Simulation summary

[r²SCAN+U] ZnMn4O8 [No. 166]: vib. free energy (50 K) = 71 meV per atom, vib. free energy (100 K) = 70 meV per atom, vib. free energy (200 K) = 63 meV per atom, vib. free energy (298 K) = 49 meV per atom, vib. free energy (600 K) = -28 meV per atom, vib. free energy (1000 K) = -185 meV per atom
[HSE06 + spin-orbit coupling] Cu2GeSe3 [No. 9]: 300 K intrinsic carrier concentration = 8.4e+14 cm⁻³, 600 K intrinsic carrier concentration = 1.8e+17 cm⁻³, 900 K intrinsic carrier concentration = 1.9e+18 cm⁻³
[r²SCAN + spin-orbit coupling] ZnSnAsP [No. 9], conduction electrons (remark: The undoped crystal's own electrons and holes change the coefficient by 10 μV/K or more up to 10¹⁸ per cm³ at 900 K, and the second set's often at heavier doping and lower temperature too. Those values hang on the gap, and on giving electrons and holes the same relaxation time. r2SCAN usually makes a gap too narrow. HSE06 gives these bands a gap of 1.14 eV): maximum power factor per unit relaxation time (PF/τ) for Seebeck magnitudes ≥ 100 μV/K at 300 K = 0.94 ×10¹⁰ W/(m K² s)
[HSE06 + spin-orbit coupling] Ba3Ga3NbSi2O14 [No. 150], hole-type charge carriers: maximum PF/τ at 300 K = 7.4 ×10¹⁰ W/(m K² s), maximum PF/τ at 600 K = 7.8 ×10¹⁰ W/(m K² s), maximum PF/τ at 900 K = 7.8 ×10¹⁰ W/(m K² s)